Computed values

ordered BiSbS0.5Te2.5 (No. 10), nanosheet, number of layers: 1 | LDA | conduction band minimum below the vacuum level: 4.52 eV
Na2Tl3Br5 (C2/m), (110) surface, 8.4 Å film | HSE06 | conduction band minimum below the vacuum level: 2.25 eV
(110) Rb2KOCl surface (No. 63), d_slab = 7.9 Å | r2SCAN | conduction band minimum below the vacuum level: 0.68 eV
(100) MgCd2S3 surface (No. 36), d_slab = 12.2 Å | HSE06 | conduction band minimum below the vacuum level: 3.74 eV
(100) ordered In0.8Al0.2P0.4Sb0.6 surface (No. 5), d_slab = 4.9 Å | PBEsol+D3 | conduction band minimum below the vacuum level: 4.33 eV
(010) Cd2SnO4 surface (No. 55), d_slab = 9.9 Å | r2SCAN+rVV10 | conduction band minimum below the vacuum level: 4.92 eV
(11-20) Li4SrBi2 surface (No. 166), d_slab = 9.5 Å | PBEsol | conduction band minimum below the vacuum level: 3.04 eV
(100) NaMg2AlSe4 surface (No. 121), d_slab = 15.7 Å | PBEsol | conduction band minimum below the vacuum level: 4.17 eV